Compound  Symmetry  Method  Result
Pr₂O₂Te  I4/mmm  r2SCAN meta-GGA  polaron mass for electrons 7.0 m0
Mg2InTaN4  I-42m  r2SCAN meta-GGA  polaron mass for electrons 0.92 m0
LaP₇  P2₁/c  r2SCAN meta-GGA  polaron mass for electrons 1.0 m0
Rh₂(SeO₃)₃  P6₃/m  r2SCAN meta-GGA  polaron mass for electrons 5.3 m0
ZrPN₃  C2/c  r2SCAN meta-GGA  polaron mass for electrons 1.2 m0; polaron mass for holes 2.1 m0
CsSbS₂  P2₁/c  r2SCAN+rVV10 and r2SCAN  polaron mass for electrons 1.7 m0
LaCuO3  Pbcm  r2SCAN meta-GGA  polaron mass for electrons 5.4 m0
Bi4Nb2O11  P-1  r2SCAN meta-GGA  polaron mass for electrons 6.1 m0